Within HSE06 on r2SCAN+rVV10 geometries, Lu-substituted AlN in the rocksalt structure (Lu cation-site fraction 33.3%) (zero pressure, one Al32Lu16N48 SQS) (remark: this method missed its lab check) is found to have a calculated band gap (counting any defect levels) of 2.65 eV.
The reaction AlMe3 → AlCH3* + CH3* + CH3* (in which further bonds part too; AlMe3 = trimethylaluminium) on bare Ru(0001) surface (1.01 nm² supercell, gas pressure 10 Pa) was studied in transition-state theory on rev-vdW-DF2//r2SCAN+rVV10 (remark: this method missed its lab check on sticking probabilities; an upper limit; no saddle was found; other bonds change too), where its log10 of the net rate per site in s⁻¹, ignoring competing reactions (150 °C) equals 4.5, its log10 of the net rate per site in s⁻¹, ignoring competing reactions (250 °C) equals 4.4, its log10 of the net rate per site in s⁻¹, ignoring competing reactions (350 °C) equals 4.4 and its log10 of the net rate per site in s⁻¹, ignoring competing reactions (450 °C) equals 4.4.
rutile-type TiO2 with 1 La and 1 Sb substituted on the Ti sublattice per 8-formula-unit cell (lowest in energy of the arrangements tried, cell shape and volume relaxed, space group C2) was studied in DD-PBE0 on r2SCAN+rVV10 geometries (remark: not checked against measurements; the rutile cell is partly reconstructed; functionals give different forms of the rutile cell), where its calculated band gap equals 3.86 eV.
the gas-phase reaction Al(CH3)BrCl → AlBr + CH3Cl was studied in r2SCAN+rVV10//PBE0-D3(BJ) (remark: the same calculation in ωB97M-V missed its lab check on main-group barriers), where its activation enthalpy at 298 K (one step) equals 410.3 kJ/mol.
Within B2GP-PLYP-D3(BJ)//ωB97X-D3(BJ), the gas-phase dissociative ionization e⁻ + SO2I2 → SOI2⁺ (rearranged) + O + 2 e⁻ (remark: not checked against measurements) is found to have a thermochemical threshold energy at 0 K of 13.08 eV.
interstitial F in a stack of orthorhombic Hf0.5Zr0.5O2 between TiN(111) electrodes (1.1 Å from the electrode's outer plane at interface 1, 6.3×10¹³ per cm²) was studied in LAK (remark: one site in one model), where its number of Bader electrons that the electrode gains from the defect equals -0.34 and its Bader charge of the F atom equals -0.85 e.
The reaction MoO2Br2 → MoO2Br2* (between the inhibitors) at a full inhibitor layer of bis(dimethylamino)dimethylsilane (bound by SiMe2(NMe2)2 → SiC6H17N2* + ½ H2; 2.0 per nm²) on bare Mo(110) surface (A = 1.54 nm² per cell) was studied in r2SCAN+rVV10 (remark: not checked against measurements; the inhibitors move aside, over an unknown barrier), where its reaction energy (from the separated reactants to the adsorbed products) equals -4.56 eV.
Within PBEsol ΔSCF on r2SCAN+rVV10 geometries, a surface Ir atom (bonded to 9 Ir, and to P of the adsorbate; 0.1 Å above the adsorbate-free surface's top heavy atom) beside reacted PH3 (split into PH2 (on Ir) and H (on Ir)) on bare Ir(111) (coverage 0.98 per nm²) (remark: its lab check passed, but had no case like this; other products may be lower) is found to have a core-level Ir 4f7/2 binding energy (from the Fermi level, calibrated to one measured line) of 60.62 eV and a core-level Ir 4f7/2 binding-energy shift (relative to the substrate's own line) of -0.19 eV.
gaseous TaCl4(OSiH3) (name: tetrachloro(siloxo)tantalum) was studied in ωB97M-V//ωB97X-D3(BJ), where its Ta 5d share of the extra electron's orbital in the relaxed anion equals 68 %, its Cl 3p share of the extra electron's orbital in the relaxed anion equals 24 %, its share of the extra electron's orbital in the relaxed anion that lies outside the free atoms' occupied shells equals 7 % and its root-mean-square radius of the extra electron's orbital in the relaxed anion equals 1.7 Å.
B33 NiZr (a < c < b) was studied in RPBE + Boltzmann transport with electron-phonon scattering (remark: the same calculation in r2SCAN missed its lab check; the lattice has imaginary phonons at 295 K in one or more functionals), where its phonon-limited resistivity at 295 K (along a) equals 26.3 μΩ cm, its phonon-limited resistivity at 295 K (along b) equals 29.4 μΩ cm, its phonon-limited resistivity at 295 K (along c) equals 34.3 μΩ cm, its phonon-limited resistivity at 295 K (from the conductivity's mean over directions) equals 29.6 μΩ cm and its electron mean free path at 295 K, as ρλ over the phonon-limited resistivity equals 5.18 nm.
the gas-phase DI channel e⁻ + SiCl3Br → 2e⁻ + SiCl3⁺ + Br was studied in ωB97M-V//ωB97X-D3(BJ) (remark: not checked against measurements), where its thermochemical threshold energy at 0 K equals 11.66 eV.
Within r2SCAN+rVV10, a gain peak (mostly the O-C stretch of CH3 bonded to O; the higher in wavenumber of 2 such) in the infrared difference spectrum (after less before, reacting groups only, field normal to the surface, 20 cm-1 line width) of the step O-H* + Hf(OMe)4 → O-Hf(OMe)3* + MeOH on hydroxylated α-Al2O3(0001) (15.3 bridging OH/nm²) (in-plane cell area of 1.4 nm²) (remark: such values missed their lab check in r2SCAN+rVV10; the product may have lower forms) is found to have a harmonic wavenumber of 1192 cm-1.
the asymmetric 52.2° grain boundary (5 -11 3)/(-5 -9 7) (Σ31) in CsCl-type NiAl was studied in DFT-r2SCAN (remark: not checked against measurements; may depend on the cell's size), where its grain boundary energy equals 1.28 J/m².
The reaction [S]* + HfCp2Cl2 → Cl* + [S]Hf(C5H5)2Cl* (HfCp2Cl2 = dichlorobis(cyclopentadienyl)hafnium) at a full inhibitor layer of butanethiol (bound by BuSH → C4H9* + S* + ½ H2; 2.7 per nm²) on bare W(110) surface (1.48 nm² supercell, gas pressure 10 Pa) was studied in transition-state theory on rev-vdW-DF2//r2SCAN+rVV10 (remark: not checked against measurements; from a constrained structure, not a true saddle; with estimated vibrations), where its log10 of the rate constant of the reaction from the adsorbed state in s⁻¹ (250 °C) equals 1.1.
N on O's site near the interface of amorphous Al2O3 on bixbyite In2O3(001) (7.2 Å into the bixbyite In2O3 from interface 1) was studied in DFT-r2SCAN (remark: one site in one model; shallow levels aren't counted; includes a wider rearrangement of the stack), where its stable charge with the Fermi level at the VBM of bixbyite In2O3 equals 3 e and its stable charge with the Fermi level at the CBM of bixbyite In2O3 equals -1 e.
nitrogen substituting for silicon with added hydrogen close to the interface between SiO2 and Si(001) (2.8 Å deep in Si, measured from interface 1) was studied in DFT-HSE06 (remark: one site in one model; includes a wider rearrangement of the stack; not checked against measurements), where its passivation reaction energy (negative if exothermic) exchanging atoms with H2 molecules (Fermi level at mid-gap of Si) equals -0.88 eV.
the pre-reactive complex in the gas-phase insertion reaction of TaI5 with SiCl2 to give Ta(SiCl2I)I4 (spin-zero state) was studied in r2SCAN-D4//ωB97X-D3(BJ) (remark: not checked against measurements), where its enthalpy at 298 K relative to the separated reactants equals -51.0 kJ/mol.
Within DFT-r2SCAN, hydrogen-occupied oxygen vacancy (one H) in a-In-Ga-Zn-O, metal atomic ratio In:Ga:Zn = 1:3:6 (charge state +1, H bonded to two In atoms (2.04 and 2.05 Å), closest O 2.49 Å away from H) (remark: a learned potential made the glass; this method's wavenumbers just missed their lab check) is found to have a highest harmonic wavenumber of H of 1037 cm-1 and a Bader charge of H of -0.49 e.
Within LAK on r2SCAN geometries, an O atom (bonded to 4 In; 3.96 Å from the defect) at interstitial H (charge -1; as H on metal; nearest metals In at 1.9 Å, In at 2.1 Å, In at 2.9 Å, In at 3.2 Å and In at 3.7 Å) in amorphous In-Ga-Zn oxide (In:Ga:Zn = 3:1:1) (remark: such values missed their lab check; a learned potential made the glass; usually not the lowest form at this charge; includes a lasting rearrangement of the glass) is found to have a quadrupole coupling C_Q of ¹⁷O of 2.71 MHz.
the transition state in the aqueous cleavage of the Si-H bond of SiH-H on an edge of a ten-atom cage cut from silicon and capped with H, as on a (100) face (a cluster model of silicon) by water (3 further explicit waters, in pure water, direct path with no adduct; at this point: Si-O forms, Si-H breaks and 4 H transfers) was studied in ωB97M-V/SMD//B3LYP-D4, where its Si-H Wiberg bond order (bond to the leaving group) equals 0.40, its intrinsic atomic orbital charge on the central Si equals 0.64 e, its intrinsic atomic orbital charge on the leaving H equals -0.30 e and its Si-O Wiberg bond order (forming bond) equals 0.63.
gaseous SnMe2(SiH3)⁻ (singlet, anion of: dimethyl(silyl)tin) was studied in ωB97X-D3(BJ), where its Hirshfeld charge on the Sn atom equals -0.10 e, its Hirshfeld charge on each methyl ligand equals -0.28 e and its Hirshfeld charge on the silyl ligand equals -0.33 e.
Within r2SCAN+rVV10//rev-vdW-DF2, the reaction AlH2I* → AlH2* + I* on Al/Ir-terminated IrAl(110) (remark: the same calculation in rev-vdW-DF2 missed its lab check; the barrier may be far too high, as the path may not begin at the reactant's lowest pose; the saddle is mainly another motion than the bond's breaking) is found to have an energy of the transition state relative to the gas-phase reactant of -3.41 eV.
LuRh4B4 (P42/nmc) (r2SCAN structure) was studied in LAK + Boltzmann transport with a constant mean free path (remark: not checked against measurements), where its transverse orbital magnetoresistance Δρ/ρ (averaged over three axes, with field times mean free path at 100 T nm) equals 1.7 %, its transverse orbital magnetoresistance Δρ/ρ (averaged over three axes, with field times mean free path at 1000 T nm) equals 36 %, its longitudinal orbital magnetoresistance Δρ/ρ (averaged over three axes, with field times mean free path at 100 T nm) equals 0.92 % and its longitudinal orbital magnetoresistance Δρ/ρ (averaged over three axes, with field times mean free path at 1000 T nm) equals 18 %.
the dissociation of H2NO into NH2 and O in the gas phase was studied in B2GP-PLYP-D3(BJ)//ωB97X-D3(BJ) (remark: not checked against measurements), where its bond dissociation energy at 0 K equals 3.71 eV.
Within RPBE-D3//r2SCAN+rVV10, InCl3 on the Si(100)-(2×1):H surface, one H on every dimer atom (coverage 0.85 per nm², reacted: 1 of its Cl on 1 Si, its In on 1 Si, inserted into a surface bond, and in the surface 1 Si-Si bond opened) (remark: not checked against measurements; counts from the monomer, though the vapour can be largely dimers; other products may be lower) is found to have a reactive adsorption energy from the gas (negative if exothermic) of -0.85 eV.
Within DFT-r2SCAN, polar Pca2₁ HfO2 containing Al on 12.5% of cation sites together with compensating O-site vacancies on 3.12% of O sites ((111) film, -2% biaxial strain, Hf28Al4O62 SQS cell, single domain, axis 1 = long axis, axis 3 ∥ P (fluorite reference)) (remark: not checked against measurements; a more distorted form of the stress-free polar phase is lower) is found to have an elastic constant C44 of 77 GPa, an elastic constant C55 of 40 GPa and an elastic constant C66 of 95 GPa.
Within LAK on r2SCAN geometries, heavily gallium-doped SiGe (F-43m, 1.5×10²¹ dopant atoms/cm³ on 6.25% of the silicon sites) (chemically ordered alloy, periodic neutral impurities, r2SCAN lattice of the undoped host, spin-orbit coupling neglected) (remark: not checked against measurements) is found to have a Fermi level below the valence band edge of 0.409 eV and a Fermi level below the conduction band edge of 1.423 eV.
the gas-phase ion-pair formation e⁻ + SnF(dmamp) → SnF⁻ + dmamp⁺ (rearranged) + e⁻ (dmamp: 1-dimethylamino-2-methyl-2-propoxo) was studied in PBE0-D3(BJ)//ωB97X-D3(BJ) (remark: not checked against measurements), where its thermochemical threshold energy at 0 K equals 7.78 eV.
gaseous LaCl2(SH) (name: dichloro(sulfanyl)lanthanum) was studied in ωB97M-V//ωB97X-D3(BJ) (remark: not checked against measurements), where its vertical ionization energy equals 9.81 eV, its adiabatic ionization energy equals 8.95 eV, its vertical electron affinity equals 1.17 eV, its adiabatic electron affinity equals 1.30 eV and its anion vertical detachment energy equals 1.38 eV.
A Ga atom (bonded to 4 O at 1.80 to 1.90 Å) in amorphous 2:1:1 indium-gallium-zinc oxide (sample 3, generated by quenching, no defect introduced) was studied in DFT-r2SCAN (remark: such values missed their lab check; a learned potential made the glass), where its quadrupole coupling C_Q of ⁷¹Ga equals 17.3 MHz and its field-gradient asymmetry η equals 0.57.
the gas-phase unimolecular decomposition of the SeOF cation to SeO + F⁺ was studied in ωB97M-V//ωB97X-D3(BJ) (remark: not checked against measurements), where its dissociation energy at 0 K equals 10.96 eV.
Within r2SCAN with HSE06 band edges + a polaron self-interaction correction, Sb on the Si site (Sb_Si) in sinoite (Si2ON2) (remark: a charge may not be stable; such peaks were too low in GaN; this method missed its lab check on levels) is found to have an emission peak if radiative (electron capture at charge 0) of 1.84 eV.